| Formula | Symmetry | System | Functional | Remark | Result |
|---|---|---|---|---|---|
| Ag3Bi2 | P-3m1 | - | PW91 | - | electronic DOS in a window of about ±0.2 eV centered on the Fermi energy 0.432 states/eV per atom |
| orthorhombic Hf2NbTi2C5 | Imm2, No. 44 | (001) biaxial strain, ε = +2% | DFT (PBE) | - | electronic DOS in a window of about ±0.2 eV centered on the Fermi energy 0.228 states/eV per atom |
| cubic perovskite ScRh3B | - | - | DFT (PBE) | - | electronic DOS in a window of about ±0.2 eV centered on the Fermi energy 0.667 states/eV per atom; intraband plasma frequency ωp (isotropic average) 3.667 eV; product of resistivity and electron mean free path, averaged over directions 12.03 10⁻¹⁶ Ω m² |
| C15 YAl2 | - | - | DFT (PBE) | - | electronic DOS in a window of about ±0.2 eV centered on the Fermi energy 0.584 states/eV per atom |
| NiCu2Hg | P4/mmm | - | PW91 | - | electronic DOS in a window of about ±0.2 eV centered on the Fermi energy 0.330 states/eV per atom; Fermi-surface average of vF 5.100 10⁵ m/s |
| rhombohedral Li2NbOsO6 | R3, No. 146 | - | PBE+rVV10L | - | electronic DOS in a window of about ±0.2 eV centered on the Fermi energy 0.590 states/eV per atom |
| rhombohedral Ti4CrC5 | R-3m, No. 166 | (0001) biaxial strain, ε = -1.5% | DFT (PBE) | doubtful | electronic DOS in a window of about ±0.2 eV centered on the Fermi energy 0.256 states/eV per atom; spin polarization ratio near the Fermi energy 4.28 %; largest local magnetic moment (spin contribution) 0.275 Bohr magnetons |
| trigonal ScInGa2Se6 | P-3m1, No. 164 | - | DFT (r2SCAN) | doubtful | electronic DOS in a window of about ±0.2 eV centered on the Fermi energy 0.305 states/eV per atom |
| hexagonal Pd2SeTe | P-6m2, No. 187 | (0001) biaxial strain, ε = +2% | DFT (PBE) | - | electronic DOS in a window of about ±0.2 eV centered on the Fermi energy 0.586 states/eV per atom; strain energy 7.671 meV atom⁻¹; mean in-plane normal stress in the tension-positive convention 2.930 GPa |
| orthorhombic TaOS | Pmn2_1, No. 31 | - | DFT (PBEsol) | - | electronic DOS in a window of about ±0.2 eV centered on the Fermi energy 0.531 states/eV per atom |
| trigonal NbWS3Se | P3m1, No. 156 | (0001) biaxial strain, ε = -1.5% | GFN1-xTB (tight binding) | doubtful: it relaxed to a cell whose proportions differ from the given one's by over 8% | electronic DOS in a window of about ±0.2 eV centered on the Fermi energy 0.746 states/eV per atom; strain energy 4.304 meV atom⁻¹; mean in-plane normal stress in the tension-positive convention -2.885 GPa |
| orthorhombic VTiSi2 | Cmmm, No. 65 | same cell size and shape as HfTiSi2 | LDA (VWN) | - | electronic DOS in a window of about ±0.2 eV centered on the Fermi energy 0.898 states/eV per atom |